Calculated properties

According to PET-OMat-S (machine-learned potential), a (100) slab of In3P2Sb (space group No. 119) (slab thickness = 10.8 Å) has a surface energy per unit area of 0.44 J/m^2.
According to revPBE, a (11-20) slab of NbTaC2 (space group No. 187) (slab thickness = 5.6 Å) (remark: doubtful: it includes the strain energy of another functional's geometry) has a surface energy per unit area of 1.89 J/m^2.
According to MACE-MPA-0 (machine-learned potential), a (11-20) slab of CdSiN2 (space group No. 160) (slab thickness = 6.3 Å) has a surface energy per unit area of 0.47 J/m^2.
According to MACE-MPA-0 (machine-learned potential), a (110) slab of CoMnB4 (space group No. 25) (slab thickness = 9.4 Å) has a surface energy per unit area of 1.75 J/m^2.
According to LDA, a (100) slab of MnP-type NiGe (slab thickness = 7.9 Å) has a surface energy per unit area of 2.25 J/m^2.
According to SevenNet-l3i5 (machine-learned potential), a (100) slab of ZrO2 (space group No. 137) (slab thickness = 7.2 Å) has a surface energy per unit area of 0.86 J/m^2. Experimentally, ZrO2 (tetragonal, P42/nmc) has a mean surface energy of 0.9 J/m² (powder, nanostructure, surface enthalpy, nanocrystalline, area from XRD crystallite size, oxide melt solution calorimetry).
According to r2SCAN, a (11-20) slab of CdMgSSe (space group No. 156) (slab thickness = 12.5 Å) has a surface energy per unit area of 0.42 J/m^2.
At the PET-OMat-S (machine-learned potential) level, a (100) slab of Al2InAs3 (space group No. 119) (slab thickness = 6.2 Å) shows a surface energy per unit area of 0.64 J/m^2.
According to PET-OMAD-S (machine-learned potential), a (110) slab of Mo3W2Ta2 (space group No. 12) (slab thickness = 13.1 Å) has a surface energy per unit area of 3.38 J/m^2.
According to PW91, the (10-10) surface of CsRbCl2 (space group P-3m1) (16.0 Å film) (remark: doubtful: it includes the strain energy of another functional's geometry) has a surface energy per unit area of 0.15 J/m^2.
At the EAM (force field) level, a (010) slab of Al3Ni2Co (space group No. 65) (slab thickness = 18.4 Å) shows a surface energy per unit area of 1.18 J/m^2.
At the PET-MAD-S 1.6 (machine-learned potential) level, a (101) slab of tetragonal PtS (slab thickness = 15.3 Å) shows a surface energy per unit area of 1.09 J/m^2.
At the SevenNet-0 (machine-learned potential) level, a (010) slab of NiCoGeSi (space group No. 31) (slab thickness = 10.5 Å) shows a surface energy per unit area of 1.61 J/m^2.
At the PBEsol level, a (11-20) slab of HgCdSe2 (space group No. 156) (slab thickness = 6.5 Å) shows a surface energy per unit area of 0.25 J/m^2.
At the PBE level, a (010) slab of TiHfSi4 (space group No. 38) (slab thickness = 5.4 Å) shows a surface energy per unit area of 2.01 J/m^2.
At the PW91 level, the (001) surface of LiAlO2 (space group P41212) (6.3 Å film) (remark: doubtful: it includes the strain energy of another functional's geometry) shows a surface energy per unit area of 1.70 J/m^2.
At the SevenNet-0 (machine-learned potential) level, the (100) surface of NaBiSSe (space group Pmn21) (8.4 Å film) shows a surface energy per unit area of 0.25 J/m^2.
At the LDA level, a (11-20) slab of SnGeSeTe (space group No. 160) (slab thickness = 4.2 Å) shows a surface energy per unit area of 0.40 J/m^2.
According to PBE, the (100) surface of BiSbSe3 (space group Pnma) (17.4 Å film) has a surface energy per unit area of 0.04 J/m^2.
According to r2SCAN, the (010) surface of Ta2WCN2 (space group Amm2) (13.2 Å film) has a surface energy per unit area of 3.58 J/m^2.
At the rigid-ion Morse (force field) level, a (001) slab of B1 ZnO (slab thickness = 14.9 Å) shows a surface energy per unit area of 1.01 J/m^2.
At the r2SCAN level, the (110) surface of B2 WMo (space group Pm-3m) (17.8 Å film) shows a surface energy per unit area of 3.27 J/m^2.
According to r2SCAN, the (10-10) surface of TiNbRu4Al2 (space group R-3m) (3.7 Å film) (remark: doubtful: it includes the strain energy of another functional's geometry) has a surface energy per unit area of 2.93 J/m^2.
At the PBE level, the (10-10) surface of hexagonal ReB2 (space group P63/mmc) (10.0 Å film) (remark: doubtful: it includes the strain energy of another functional's geometry) shows a surface energy per unit area of 3.42 J/m^2.